Computed values

| compound | space group | functional | result |
|---|---|---|---|
| ordered Cs0.5K0.5SbO2 | C2 | r²SCAN | quadrupole coupling size (K) 5.13 MHz; highest NQR line (K) 2.65 MHz |
| PbFeCr2F8 | P-1 | HSE06 | calculated least direct gap 3.19 eV; calculated band gap with spin-orbit coupling 2.64 eV |
| MgZr4Ir5 | P4/mmm | r²SCAN | volume 17.3 Å³ per atom |
| CdMn2SnCl8 | P2/m | r²SCAN+U+rVV10 | mean Bader charge (Cd) 1.24 e; mean Bader charge (Mn) 1.47 e; mean Bader charge (Sn) 1.37 e; mean Bader charge (Cl) -0.69 e |